A15 Fe (Pm-3n)
functional: rSCAN
net moment: 2.68 μB per atom
experiment: Fe (Im-3m): saturation moment per atom 2.218 μB (0 K)

Ni3 Os1 Pt4 (I4/mmm)
functional: r2SCAN+rVV10
net moment: 0.49 μB per atom

Al1 Mn1 (Pm-3m), under biaxial strain of +2.4% in the (001) plane, other dimensions fixed
functional: LDA (VWN)
net moment: 0.93 μB per atom

BiI3-type FeCl3
functional: rev-vdW-DF2
remark: not the ground state
net moment: 1.25 μB per atom

Co4 Ge5 Nb1 (P4/mmm)
functional: DFT (PBEsol)
net moment: 0.20 μB per atom

Co1 Cu1 Ir1 Rh1 (P3m1), ↑↑↓↓
functional: DFT (PBEsol)
net moment: 0.00 μB per atom

CoPd2 (Cmcm), spins 90° spiral
functional: WC
net moment: 0.00 μB per atom

BeAg2VSe4 (I-4)
functional: r2SCAN meta-GGA
net moment: 0.12 μB per atom

As1 Mn1 Ni2 (P4/mmm)
functional: r2SCAN meta-GGA
net moment: 0.08 μB per atom

Fe3 Ga1 N1 (Cmcm), biaxial ε∥ = +0.5%, (001) plane
functional: HSE06 hybrid DFT
net moment: 1.91 μB per atom

Co1 In3 Pd4 (P2/m), biaxial ε∥ = +1.6%, (001) plane
functional: DFT (PBEsol)
net moment: 0.00 μB per atom

Fe1 Hf3 Rh2 (P4/mmm)
functional: PBEsol+SOC
net moment: 0.05 μB per atom

Mn1 Ni2 (C2/m), +2.25% [010] uniaxial strain, lateral dimensions fixed
functional: N12
net moment: 0.00 μB per atom

Ir1 Mn1 Zn4 (Immm)
functional: DFT-LDA
remark: not the ground state
net moment: 0.59 μB per atom

O12 Ti2 W3 (Pbcn)
functional: r2SCAN meta-GGA
net moment: 0.12 μB per atom

ErNiGa5 (P4/mmm), on the lattice of ScNiGa5
functional: DFT (PBEsol)
net moment: 0.33 μB per atom